Simulation summary

## orthorhombic PtNO₂F₆ [#65], pressure: 1.5 GPa
optB86b-vdW results
calculated band gap: 0.00 eV

## hexagonal Sc₂Ni₂Te [#187], keeping the Y₂Ni₂Te lattice
DFT-r2SCAN results
calculated band gap: 0.00 eV

## tetragonal vanadium diantimonide [#140], ε_biax = -1% in the (110) plane
DFT (LDA) results
calculated band gap: 0.00 eV

## tetragonal YZnGa₂Al₄ [#123]
SCAN+rVV10 results
calculated band gap: 0.00 eV

## cristobalite-type boron arsenate [#82]
evGW0@r²SCAN results
calculated band gap: 8.37 eV

## orthorhombic BaCaAg₂Sn₂ [#44]
DFT-HSE06 results
calculated band gap: 0.00 eV

## HfSSe [P3m1], -4.5% biaxial strain in the (0001) plane
GW (G₀W₀@r²SCAN) results
calculated band gap: 0.79 eV

## cubic CoIn₄ [#221]
LAK results
calculated band gap: 0.00 eV